r²SCAN gives an added chlorine atom in amorphous Ir₄₅Ta₅₅ (avg. over cells, w/o ZPE) (remark: not checked against measurements; an unconverged hop may be higher; for H in metallic glasses such barriers are mostly above the measured ones; a learned potential made the glass) an activation energy of permeation (per atom, from Cl2 gas) of 3.46 eV.

r²SCAN predicts that an added chlorine atom in amorphous TiSi (one structural model, bottleneck (highest saddle) of the easiest percolating pathway, distances to Ti: 2.18, 2.24, 2.35 Å, zero-point energy neglected) (remark: not checked against measurements; one hop may have a higher saddle; for H in metallic glasses such barriers are mostly above the measured ones; a learned potential made the glass) has an activation energy of permeation (per atom, from Cl2 gas) of 2.45 eV.

r²SCAN predicts that an added fluorine atom in amorphous Ta₅₀N₃₂O₁₈ (avg. over cells, w/o ZPE) (remark: not checked against measurements; a cell of the glass isn't fully settled; the settled glass's own saddles weren't calculated, which makes the barrier unsure; for H in metallic glasses such barriers are mostly above the measured ones; a learned potential made the glass) has an activation energy of permeation (per atom, from F2 gas) of -1.37 eV.

PBEsol on rescaled r²SCAN geometries gives an added oxygen atom in amorphous Ti₃₈B₂₅N₃₇ (avg. over cells, w/o ZPE) (remark: not checked against measurements; a cell of the glass isn't fully settled; the settled glass's own saddles weren't calculated, which makes the barrier unsure; for H in metallic glasses such barriers are mostly above the measured ones; a learned potential made the glass) an activation energy of permeation (per atom, from triplet O2 gas) of -1.29 eV.

r²SCAN predicts that an extra C atom in amorphous Ru37Ta37N26 (in one cell, at the highest saddle of the easiest endless path, with nearby atoms Ru 1.85, Ru 1.87, Ta 2.30, Ta 2.50, Ta 2.51 Å away, without zero-point energy) (remark: not checked against measurements; a cell of the glass isn't fully settled; the settled glass's own saddles weren't calculated, which makes the barrier unsure; for H in metallic glasses such barriers are mostly above the measured ones; a learned potential made the glass) has an activation energy of permeation (per atom, from diamond) of 1.65 eV and an activation energy of diffusion of 2.17 eV.

r²SCAN gives an added hydrogen atom in amorphous Ta₅₀C₂₅N₂₅ (in one cell, at the highest saddle of the easiest endless path, with nearby atoms Ta 1.74, Ta 1.75, N 1.89, Ta 2.06 Å away, without zero-point energy) (remark: not checked against measurements; for H in metallic glasses such barriers are mostly above the measured ones; a learned potential made the glass) an activation energy of permeation (per atom, from H2 gas) of 1.04 eV and an activation energy of diffusion of 1.63 eV.

PBEsol on rescaled r²SCAN geometries gives an added oxygen atom in amorphous NbN (in one cell, at the highest saddle of the easiest endless path, with nearby atoms Nb 1.97, Nb 2.06, Nb 2.10, Nb 2.35 Å away, without zero-point energy) (remark: not checked against measurements; for H in metallic glasses such barriers are mostly above the measured ones; a learned potential made the glass) an activation energy of permeation (per atom, from triplet O2 gas) of -0.89 eV.

r²SCAN predicts that an added nitrogen atom in amorphous Ta₄N (in one cell, at the highest saddle of the easiest endless path, with nearby atoms Ta 1.98, Ta 1.99, Ta 2.04, Ta 2.08 Å away, without zero-point energy) (remark: not checked against measurements; exchange with the host's own atoms wasn't searched, and may be easier; for H in metallic glasses such barriers are mostly above the measured ones; a learned potential made the glass) has an activation energy of permeation (per atom, from N2 gas) of -0.33 eV and an activation energy of diffusion of 2.44 eV.

PBEsol on rescaled r²SCAN geometries predicts that an added oxygen atom in amorphous W₃₉Si₂₃N₃₈ (one simulation cell, top saddle of the lowest-energy percolating diffusion path, with Si at 1.78 Å, Si at 1.89 Å and W at 2.44 Å, ZPE neglected) (remark: not checked against measurements; for H in metallic glasses such barriers are mostly above the measured ones; a learned potential made the glass) has an activation energy of permeation (per atom, from triplet O2 gas) of -0.99 eV and an activation energy of diffusion of 3.18 eV.

RPBE on rescaled r²SCAN geometries predicts that an extra O atom in amorphous Ta39Al14N47 (in one cell, at the highest saddle of the easiest endless path, with nearby atoms Ta 2.01, Ta 2.04, Al 2.19 Å away, without zero-point energy) (remark: not checked against measurements; an unconverged hop may be higher; for H in metallic glasses such barriers are mostly above the measured ones; a learned potential made the glass) has an activation energy of permeation (per atom, from triplet O2 gas) of -1.85 eV.

PBEsol on rescaled r²SCAN geometries gives an extra C atom in amorphous Ti47N33O20 (in one cell, at the highest saddle of the easiest endless path, with nearby atoms N 1.89, Ti 2.02, N 2.04, Ti 2.08, Ti 2.16, Ti 2.22, Ti 2.58 Å away, without zero-point energy) (remark: not checked against measurements; an unconverged hop may be higher; for H in metallic glasses such barriers are mostly above the measured ones; a learned potential made the glass) an activation energy of permeation (per atom, from diamond) of 3.82 eV.

RPBE on rescaled r²SCAN geometries predicts that an added hydrogen atom in amorphous Cu₆₀Zr₄₀ (avg. over cells, w/o ZPE) (remark: the same calculation in r2SCAN missed its lab check on diffusion barriers; for H in metallic glasses such barriers are mostly above the measured ones; a learned potential made the glass) has an activation energy of permeation (per atom, from H2 gas) of 0.05 eV and an activation energy of diffusion of 0.72 eV.

RPBE on rescaled r²SCAN geometries gives an added fluorine atom in amorphous Ir₄₅Ta₅₅ (in one cell, at the highest saddle of the easiest endless path, with nearby atoms Ta 2.06, Ta 2.07, Ta 2.10, Ta 2.43 Å away, without zero-point energy) (remark: not checked against measurements; the search's rougher settings may have chosen the wrong site or path; an unconverged hop may be higher; for H in metallic glasses such barriers are mostly above the measured ones; a learned potential made the glass) an activation energy of permeation (per atom, from F2 gas) of -0.26 eV.

r²SCAN predicts that an added helium atom in amorphous Ta₂N (avg. over cells, w/o ZPE) (remark: not checked against measurements; a cell of the glass isn't fully settled; the settled glass's own saddles weren't calculated, which makes the barrier unsure; one hop may have a higher saddle; for H in metallic glasses such barriers are mostly above the measured ones; a learned potential made the glass) has an activation energy of permeation (per atom, from He gas) of 4.01 eV.

r²SCAN predicts that an added hydrogen atom in amorphous Ru₇₀Ta₃₀ (single-cell result, rate-determining transition state of the easiest path percolating through the periodic cell, local environment Ru 1.74, Ta 2.07, Ta 2.15, Ta 2.49 Å, without zero-point energy) (remark: this method missed its lab check on diffusion barriers; for H in metallic glasses such barriers are mostly above the measured ones; a learned potential made the glass) has an activation energy of permeation (per atom, from H2 gas) of 0.35 eV and an activation energy of diffusion of 0.55 eV.

RPBE on rescaled r²SCAN geometries gives an added fluorine atom in amorphous WN (in one cell, at the highest saddle of the easiest endless path, with nearby atoms W 1.99, W 2.13, W 2.14, N 2.26, N 2.27 Å away, without zero-point energy) (remark: not checked against measurements; a cell of the glass isn't fully settled; the settled glass's own saddles weren't calculated, which makes the barrier unsure; for H in metallic glasses such barriers are mostly above the measured ones; a learned potential made the glass) an activation energy of permeation (per atom, from F2 gas) of 0.29 eV.

r²SCAN gives an added argon atom in amorphous Ti₃₇Al₂₇C₃₆ (in one cell, at the highest saddle of the easiest endless path, with nearby atoms Ti 2.30, C 2.48, Al 2.56, Ti 2.63 Å away, without zero-point energy) (remark: not checked against measurements; a saddle's energy may be too low, if the glass itself settled; an unconverged hop may be higher; for H in metallic glasses such barriers are mostly above the measured ones; a learned potential made the glass) an activation energy of permeation (per atom, from Ar gas) of 6.62 eV.

PBEsol on rescaled r²SCAN geometries predicts that an added argon atom in amorphous Ta₄N₅ (in one cell, at the highest saddle of the easiest endless path, with nearby atoms Ta 2.41, N 2.42, N 2.46, N 2.46, Ta 2.47, N 2.49, N 2.60, N 2.65, Ta 2.79, Ta 2.85, Ta 2.88, Ta 3.06 Å away, without zero-point energy) (remark: not checked against measurements; a cell of the glass isn't fully settled; the settled glass's own saddles weren't calculated, which makes the barrier unsure; for H in metallic glasses such barriers are mostly above the measured ones; a learned potential made the glass) has an activation energy of permeation (per atom, from Ar gas) of 7.93 eV.

PBEsol on rescaled r²SCAN geometries predicts that an added argon atom in amorphous Ti₃₅Si₂₂N₄₃ (avg. over cells, w/o ZPE) (remark: not checked against measurements; leaves out a cell with no converged saddle; for H in metallic glasses such barriers are mostly above the measured ones; a learned potential made the glass) has an activation energy of permeation (per atom, from Ar gas) of 6.87 eV.

r²SCAN predicts that an added boron atom in amorphous TaN (in one cell, at the highest saddle of the easiest endless path, with nearby atoms N 2.03, Ta 2.08, Ta 2.13, Ta 2.26, Ta 2.27, Ta 2.28, Ta 2.53 Å away, without zero-point energy) (remark: not checked against measurements; for H in metallic glasses such barriers are mostly above the measured ones; a learned potential made the glass) has an activation energy of permeation (per atom, from α-rhombohedral B) of 2.98 eV.

r²SCAN gives an extra N atom in amorphous Ta50C25N25 (in one cell, at the highest saddle of the easiest endless path, with nearby atoms Ta 2.01, C 2.06, Ta 2.09, Ta 2.13 Å away, without zero-point energy) (remark: not checked against measurements; exchange with the host's own atoms wasn't searched, and may be easier; for H in metallic glasses such barriers are mostly above the measured ones; a learned potential made the glass) an activation energy of permeation (per atom, from N2 gas) of 1.47 eV.

r²SCAN predicts that an added chlorine atom in amorphous W₂C (in one cell, at the highest saddle of the easiest endless path, with nearby atoms W 2.28, W 2.35, W 2.35, W 2.40, C 2.41, C 2.48, W 2.88 Å away, without zero-point energy) (remark: not checked against measurements; for H in metallic glasses such barriers are mostly above the measured ones; a learned potential made the glass) has an activation energy of permeation (per atom, from Cl2 gas) of 5.06 eV.

RPBE on rescaled r²SCAN geometries predicts that an added nitrogen atom in amorphous Ir₄₅Ta₅₅ (in one cell, at the highest saddle of the easiest endless path, with nearby atoms Ta 1.93, Ir 1.97, Ta 2.16, Ta 2.22 Å away, without zero-point energy) (remark: not checked against measurements; for H in metallic glasses such barriers are mostly above the measured ones; a learned potential made the glass) has an activation energy of permeation (per atom, from N2 gas) of 0.86 eV and an activation energy of diffusion of 2.98 eV.

r²SCAN predicts that an added carbon atom in amorphous Ta₅₀Si₂₀N₃₀ (in one cell, at the highest saddle of the easiest endless path, with nearby atoms Ta 1.98, Si 1.99, Ta 2.05, Ta 2.23 Å away, without zero-point energy) (remark: not checked against measurements; for H in metallic glasses such barriers are mostly above the measured ones; a learned potential made the glass) has an activation energy of permeation (per atom, from diamond) of 2.00 eV and an activation energy of diffusion of 2.65 eV.